Computed values

r2SCAN run on Ba3HfSe5 (P4/ncc) finished: density = 5.60 g/cm³, energy above competing phases = 66 meV/atom, cohesive energy = 4.87 eV/atom